Simulation summary

a-InGaZnO₄ (cooling rate 270 K/ps), O atom (neighbours Ga at 1.84 Å (which has 4 O), Ga at 1.95 Å (5 O), In at 2.13 Å (5 O)), non-defective cell, melt-quench realization 3 | HSE06 ΔSCF on r2SCAN geometries (remark: not checked against measurements; a learned potential made the glass) | oxygen 1s core-level binding energy minus its mean value in the film without defects: 0.29 eV